Simulation summary

Within RPBE//r2SCAN+rVV10, the reaction NH2* → NH* + H* (ligand's decomposition on a metal; following NH3 → NH2* + H) on Mo(110) clean surface (in-plane supercell area 1.12 nm²) (remark: not checked against measurements) is found to have a reaction energy of -0.74 eV and a reaction energy (to the product, at the best site found) of -0.81 eV.

Within r²SCAN, Ga substituting for Al at the (110) antiphase boundary in NiAl in Pm-3m, No. 221 (displacement vector 1/2[1-11], after lateral displacement from the ideal structure) (remark: not checked against measurements) is found to have a segregation energy (on the site nearest the fault plane, negative if bound) of -0.123 eV.

Within RPBE//rev-vdW-DF2, the reaction Ni(iPr-amd)2* → Ni(CH3CH(CH3)NC(CH2)NCH(CH3)CH3)(iPr-amd)* + H* on Ni/Si-terminated NiSi(111) precovered with 2.6 H per nm² (1.54 nm² cell, iPr-amd: N,N'-diisopropylacetamidinate) (remark: the layer rearranges into a higher form than its reference, and a lower one may exist; it binds differently on the clean surface) is found to have an energy of the transition state less that on the clean surface, both relative to the gas of 0.47 eV.

monoclinic (P21/c) ZrO2 with Dy on 18.8% of the cation sites and compensating vacancies on 4.69% of the O sites (stress-free, one quasi-random Zr26Dy6O61 cell) was studied in LDA (remark: not checked against measurements), where its shortest edge of the pseudocubic cell equals 5.159 Å, its middle edge of the pseudocubic cell equals 5.190 Å and its longest edge of the pseudocubic cell equals 5.285 Å.

a polar o-phase (Pca21) HfO2 (001) film with 6 layers of metal ions and vacuum on both sides (polar axis: c, cell area: 26 Å², NH3 uptake: 1 per face per cell, face labels: as-cut polarization) was studied in r2SCAN+rVV10 (remark: not checked against measurements; the film left that phase as it relaxed, and what it became depends on the search), where its effective coordination number in cation layer 1 (counted from the polarization's positive face) equals 6.0, its effective coordination number in cation layer 2 (counted from the polarization's positive face) equals 6.7, its effective coordination number in cation layer 3 (counted from the polarization's positive face) equals 6.8, its effective coordination number in cation layer 4 (counted from the polarization's positive face) equals 6.8, its effective coordination number in cation layer 5 (counted from the polarization's positive face) equals 6.7 and its effective coordination number in cation layer 6 (counted from the polarization's positive face) equals 6.0.

Within ωB97M-V/SMD//B3LYP-D4 with no outer waters, [MnF4]²⁻ in aqueous solution (tetrahedral, sextet) is found to have an intrinsic atomic orbital charge on Mn of 1.45 e, a mean intrinsic atomic orbital charge per F ligand of -0.86 e and a spin population on Mn of 4.75.

An In atom (bonded to 5 O at 2.07 to 2.20 Å) in a-InGaZnO (In:Ga:Zn = 4:2:3) (pristine, quenched model 2) was studied in HSE06 on r2SCAN geometries (remark: such values missed their lab check, which had only other elements; a learned potential made the glass), where its quadrupole coupling C_Q of ¹¹⁵In equals -182 MHz.

Within LAK on r2SCAN geometries, an O atom (bonded to 1 In, 1 Ga and 1 Zn; 3.38 Å from the defect) at interstitial H (charge -1; as H on metal; nearest metals In at 1.9 Å, In at 2.1 Å, Ga at 3.1 Å, Zn at 3.3 Å and Zn at 3.5 Å) in amorphous InGaZnO4 of low density (5.24 g/cm³) (remark: such values missed their lab check; a learned potential made the glass; usually not the lowest form at this charge) is found to have a quadrupole coupling C_Q of ¹⁷O of 4.99 MHz.

the transition state of the gas-phase silylation Ir(MeCp)(cod) + SiH4 → Ir(SiH3)(cod) + MeCpH (singlet path, step 1 of 2; MeCpH: 1-methylcyclopentadiene, cod: 1,5-cyclooctadiene) was studied in ωB97X-D3(BJ), where its H-C distance (bond that the reaction forms) equals 2.55 Å and its H-C Mayer bond order (bond that the reaction forms) equals 0.00.

Within PBEsol at r2SCAN's lattice, a vacancy of O next to interstitial H in rutile TiO2 in P42/mnm (charge +1, C2v symmetry, local vibrational mode: the 2nd highest of 2) (remark: the perfect host has unstable modes in r2SCAN; the H fills the vacancy) is found to have a harmonic wavenumber (78-site cell, one k-point) of 925 cm-1.

Within LAK + Boltzmann transport with a constant mean free path, rock-salt TaC in Fm-3m (r2SCAN structure) (remark: not checked against measurements) is found to have a transverse orbital magnetoresistance Δρ/ρ (averaged over three axes, with field times mean free path at 100 T nm) of 0.24 %, a transverse orbital magnetoresistance Δρ/ρ (averaged over three axes, with field times mean free path at 1000 T nm) of 10 %, a longitudinal orbital magnetoresistance Δρ/ρ (averaged over three axes, with field times mean free path at 100 T nm) of 0.098 % and a longitudinal orbital magnetoresistance Δρ/ρ (averaged over three axes, with field times mean free path at 1000 T nm) of 2.9 %.

ThCr2Si2-type BaRu2As2 (after r2SCAN structural relaxation) was studied in HSE06, where its mean Fermi velocity equals 5.73 ×10⁵ m/s.

Within PBE0-D3(BJ)//ωB97X-D3(BJ), gas-phase Mo(PF3)2⁺ production via e⁻ + Mo(PF3)3 → Mo(PF3)2⁺ + PF3 + 2e⁻ (remark: not checked against measurements; a ground state's spin is unsure) is found to have a thermochemical threshold energy at 0 K of 9.46 eV.

the Sc⁺ + Cl + 2e⁻ channel of gas-phase ScCl electron ionization was studied in r2SCAN-D4//ωB97X-D3(BJ) (remark: not checked against measurements; a ground state's spin is unsure; an electronic state is unsure), where its thermochemical threshold energy at 0 K equals 11.08 eV.

A Cl atom (in ClMoO2; bonded to Mo) of the adsorbed product of the step MoO2Cl2 → MoO2Cl* + Cl* on pristine (0001) facet of hexagonal-phase La2O3 (adsorption density 0.83 nm⁻²) was studied in r2SCAN+rVV10 (remark: the product may have lower forms), where its bond length Cl-Mo equals 2.29 Å and its height above the adsorbate-free surface's top heavy atom equals 4.4 Å.

One NH3 molecule in organosilicate glass (SiCOH) with 25% of its bridges as Si-CH2-Si (Si32C16O48H32 model) (lowest-energy solute site in one amorphous cell, centred 2.08 Å from the nearest atom of the solute-free host, minimum solute–host separation r(H–H) = 2.28 Å) was studied in rev-vdW-DF2 on r2SCAN+rVV10 geometries (remark: not checked against measurements; the glass is a bond-switching model), where its solution energy (from the free gas, negative if bound) equals -0.41 eV.

Within RPBE + defect scattering theory, a C interstitial defect in PdAl in P213, No. 198 (remark: not checked against measurements) is found to have a residual resistivity in the dilute limit of 33.4 μΩ cm per at.%.

Within RPBE//rev-vdW-DF2, Rh(CH2CHCCH2)Cp adsorbed on Rh(111) (remark: the same calculation in rev-vdW-DF2 missed its lab check) is found to have a formation energy (against Rh(s), CH4(g) and H2(g)) of 10.96 eV.

Within r2SCAN+rVV10, polar orthorhombic (Pca21) HfO2 with Ca on 3.12% of the cation sites and compensating vacancies on 1.56% of the O sites ((001) thin film, +1% epitaxial strain, one Hf31CaO63 SQS supercell, lowest unconstrained path found for ferroelectric switching of 32 f.u.) (remark: not checked against measurements; the path passes a structure below both polar states) is found to have a switching barrier of 32.2 meV per formula unit.

Within TASK, a near-interfacial V_Si center in a Si3N4-on-Si(001) stack (9.3 Å on the Si side of interface 2, site bonded to 4 Si atoms) (remark: one site in one model; a nearby site is lower; a lower state of another sort isn't counted; the defect moves or rebonds away from this site; the same calculation in HSE06 missed its lab check) is found to have an effective correlation energy U (charge 0) of 0.76 eV and an effective correlation energy U (charge -1) of 0.20 eV.

the reaction Co(CH2CHCH2)(CO)3(g) + Al(C2H5)3(g) → CoAl(s) + 9/2 C2H4(g) + 3 CO(g) + H2(g) was studied in RPBE//rev-vdW-DF2 (remark: this method missed its lab check, putting depositions too far uphill), where its electronic reaction energy equals 3.37 eV, its reaction free energy with each gas at 1 bar (200 °C) equals -1.39 eV, its reaction free energy with each gas at 1 bar (300 °C) equals -2.26 eV and its reaction free energy with each gas at 1 bar (400 °C) equals -3.12 eV.

Within HSE06, a Ga vacancy with added H near the interface of amorphous Al2O3 on amorphous InGaZnO4 (2.2 Å into the amorphous InGaZnO4 from interface 1) (remark: one site in one model; the passivant doesn't stay bonded at the defect; includes a wider rearrangement of the stack; its depth differs with its charge; this method missed its lab check) is found to have a transition level above valence band of amorphous InGaZnO4 (+2/0) of 1.58 eV.

Within HSE06 on r2SCAN geometries, an O atom (bonded to 1 In and 3 Zn; 3.13 Å from the defect) at interstitial H (charge -1; as H on metal; nearest metals Zn at 1.7 Å, Zn at 1.7 Å, In at 2.7 Å, In at 3.0 Å and Zn at 3.0 Å) in amorphous In-Zn oxide (In:Zn = 1:5) (remark: such values missed their lab check; a learned potential made the glass; usually not the lowest form at this charge) is found to have a quadrupole coupling C_Q of ¹⁷O of -2.13 MHz.

Within PBEsol on r2SCAN geometries, phosphorus replacing selenium at the intrinsic stacking fault on the (111) plane in ZnSe in F-43m, No. 216 (in the q = -1 charge state) (remark: not checked against measurements) is found to have a segregation energy (on the site nearest the fault plane, negative if bound, from the side of the polar fault on which the guest's energy is lower) of 0.029 eV and a segregation energy (on the lowest site near the fault, negative if bound, from the side of the polar fault on which the guest's energy is lower) of 0.007 eV.